First-principles data

SevenNet-l3i5 (machine-learned potential) gives La2ScAlO6 (R-3) a bulk elastic modulus of 167 GPa.
DFT-PBE predicts that Al3NP2 (P3m1, trigonal) has a bulk elastic modulus of 98 GPa.
As measured, BN (F-43m) has a bulk modulus of 387 GPa (cubic). PBE+D3 gives BN (F-43m, cubic) a bulk elastic modulus of 379 GPa.
PET-OMat-S+D3(BJ) (machine-learned potential) predicts that InGaSe2 (R3m) has a bulk elastic modulus of 29 GPa.